r2SCAN run on monoclinic HfO2 (P21/c), La on Hf's site next to Si on Hf's site, charge -1 (remark: such values missed their lab check) finished: initial-state O 1s core-level binding-energy shift relative to the perfect crystal (single atom 1.4 Å from the defect center, lower value of the 2 inequivalent sites at that distance) = 0.06 eV, O 1s BE shift vs. defect-free bulk in the initial-state approximation (single atom 1.4 Å from the defect centre, higher-valued of 2 environments at this distance) = 0.19 eV, initial-state O 1s BE shift vs. pristine bulk (one atom, 2.4 Å from defect center) = 0.32 eV, initial-state O 1s core-level binding-energy shift relative to the perfect crystal (single atom 2.7 Å from the defect center, lower value of the 2 inequivalent sites at that distance) = -0.59 eV, O 1s BE shift vs. defect-free bulk in the initial-state approximation (single atom 2.7 Å from the defect centre, higher-valued of 2 environments at this distance) = -0.24 eV, initial-state O 1s core-level binding-energy shift relative to the perfect crystal (single atom 3.0 Å from the defect center, lower value of the 2 inequivalent sites at that distance) = -0.72 eV